Computed values

formula	symmetry	case	theory	mean distance from Al to 3 O neighbours (for the defect's Al) [Å]	bond length N-Si (at the defect) [Å]
alpha-quartz SiO2	P3221	Al on Si's site next to N on O's site, charge 0, C1 symmetry	HSE06 at r2SCAN's lattice	1.697	1.770